Simulation summary

Calculations on orthorhombic KHCO2 (space group Cmcm) with r²SCAN yield a field gradient Vzz (K) of 0.51 ×10²¹ V/m², a field gradient's asymmetry (K) of 0.12, a quadrupole coupling size (K) of 0.746 MHz, a highest NQR line (K) of 0.374 MHz, a field gradient Vzz (H) of 2.46 ×10²¹ V/m² and a field gradient's asymmetry (H) of 0.01.

With r²SCAN, we obtain for tetragonal Al3Zn5La2 (space group P-4m2) a plasma frequency of 4.29 eV, a rms Fermi velocity of 5.87 ×10⁵ m/s, a resistivity times mean free path of 16.5 ×10⁻¹⁶ Ω m², a lowest plasma frequency of 3.91 eV, a highest plasma frequency of 4.47 eV and a resistivity times mean free path along best axis of 15.2 ×10⁻¹⁶ Ω m².